Formula; Space group; System; Functional; Remark; Result
LaHfNi2; Amm2; -; PBEsol+DMFT; -; "largest long-lived d-shell local moment in the paramagnetic state 0.039 μ_B; largest unscreened (instantaneous) d-shell local moment 1.033 μ_B; m*/m_band 1.093"
VCl3; R-3c; -; PBEsol+DMFT; -; "largest long-lived d-shell local moment in the paramagnetic state 2.017 μ_B; largest unscreened (instantaneous) d-shell local moment 2.247 μ_B"
C16 Zr2Ni; I4/mcm; +0.75% uniaxial strain along [110]; PBEsol+DMFT; -; "largest long-lived d-shell local moment in the paramagnetic state 0.034 μ_B; largest unscreened (instantaneous) d-shell local moment 1.038 μ_B; m*/m_band 1.051"
Rh2CoAl4; R-3m; -; PBEsol+DMFT; -; "largest long-lived d-shell local moment in the paramagnetic state 0.222 μ_B; largest unscreened (instantaneous) d-shell local moment 1.365 μ_B; m*/m_band 1.225"
Ba2RuSnO6; P4/mmm; -; PBEsol+DMFT; -; "largest long-lived d-shell local moment in the paramagnetic state 1.156 μ_B; largest unscreened (instantaneous) d-shell local moment 1.832 μ_B; m*/m_band 2.429"
Mn2FeSi; F-43m; -; PBEsol+DMFT; not the ground state; "largest long-lived d-shell local moment in the paramagnetic state 2.713 μ_B; largest unscreened (instantaneous) d-shell local moment 3.062 μ_B"
B11 TiAu; -; -; PBEsol+DMFT; -; "largest long-lived d-shell local moment in the paramagnetic state 0.081 μ_B; largest unscreened (instantaneous) d-shell local moment 1.660 μ_B; m*/m_band 1.154"
ScTiCu4GaAl; P4/mmm; -; PBEsol+DMFT; -; "largest long-lived d-shell local moment in the paramagnetic state 0.083 μ_B; largest unscreened (instantaneous) d-shell local moment 1.645 μ_B; m*/m_band 1.068"
Co2IrAl3; P4/mmm; -; PBEsol+DMFT; -; "largest long-lived d-shell local moment in the paramagnetic state 0.198 μ_B; largest unscreened (instantaneous) d-shell local moment 1.334 μ_B; m*/m_band 1.453"
Fe2Pt2Ga; C2/m; -; PBEsol+DMFT; -; "largest long-lived d-shell local moment in the paramagnetic state 2.295 μ_B; largest unscreened (instantaneous) d-shell local moment 2.625 μ_B"
Cr2SiMoC4; P3m1; -; PBEsol+DMFT; -; "largest long-lived d-shell local moment in the paramagnetic state 1.541 μ_B; largest unscreened (instantaneous) d-shell local moment 2.335 μ_B"
MnPd2In; Fm-3m; -; PBEsol+DMFT; -; "largest long-lived d-shell local moment in the paramagnetic state 4.014 μ_B; largest unscreened (instantaneous) d-shell local moment 4.091 μ_B"
ScPd2ZnGa2; P-3m1; -; PBEsol+DMFT; -; "largest long-lived d-shell local moment in the paramagnetic state 0.013 μ_B; largest unscreened (instantaneous) d-shell local moment 0.719 μ_B; m*/m_band 1.008"
CrRh2Sn; I4/mmm; -; PBEsol+DMFT; -; "largest long-lived d-shell local moment in the paramagnetic state 3.509 μ_B; largest unscreened (instantaneous) d-shell local moment 3.745 μ_B"
Ti2N; P-3m1; at the lattice parameters of Hf2N; PBEsol+DMFT; -; "largest long-lived d-shell local moment in the paramagnetic state 0.155 μ_B; largest unscreened (instantaneous) d-shell local moment 1.564 μ_B; m*/m_band 1.254"
HfZrRu2Sb2; P-4m2; -; PBEsol+DMFT; -; "largest long-lived d-shell local moment in the paramagnetic state 0.112 μ_B; largest unscreened (instantaneous) d-shell local moment 1.445 μ_B; m*/m_band 1.072"
CoPt4Ni; P4/mmm; +0.75% uniaxial strain along [100]; PBEsol+DMFT; -; "largest long-lived d-shell local moment in the paramagnetic state 1.329 μ_B; largest unscreened (instantaneous) d-shell local moment 1.803 μ_B; m*/m_band 2.103"
TaRh2Al; Fm-3m; -; PBEsol+DMFT; -; "largest long-lived d-shell local moment in the paramagnetic state 0.132 μ_B; largest unscreened (instantaneous) d-shell local moment 1.218 μ_B; m*/m_band 1.116"
Ti2TaAl5; Pmmm; -; PBEsol+DMFT; -; "largest long-lived d-shell local moment in the paramagnetic state 0.084 μ_B; largest unscreened (instantaneous) d-shell local moment 1.629 μ_B; m*/m_band 1.096"
Y3ZrTi2N6; C2/m; -; PBEsol+DMFT; -; "largest long-lived d-shell local moment in the paramagnetic state 0.103 μ_B; largest unscreened (instantaneous) d-shell local moment 1.374 μ_B; m*/m_band 1.123"
NaVCl3; P63/mmc; -; PBEsol+DMFT; not the ground state; "largest long-lived d-shell local moment in the paramagnetic state 2.944 μ_B; largest unscreened (instantaneous) d-shell local moment 3.024 μ_B"
Co2NiCdN; P4/mmm; at the lattice parameters of Co2NiZnN; PBEsol+DMFT; -; "largest long-lived d-shell local moment in the paramagnetic state 0.694 μ_B; largest unscreened (instantaneous) d-shell local moment 1.499 μ_B; m*/m_band 2.478"
ZrRuRhGa; F-43m; +3.38% shear strain between [110] and [001]; PBEsol+DMFT; -; "largest long-lived d-shell local moment in the paramagnetic state 0.045 μ_B; largest unscreened (instantaneous) d-shell local moment 1.442 μ_B; m*/m_band 1.108"
ZrPdSn; P63mc; -; PBEsol+DMFT; -; "largest long-lived d-shell local moment in the paramagnetic state 0.005 μ_B; largest unscreened (instantaneous) d-shell local moment 0.769 μ_B; m*/m_band 1.008"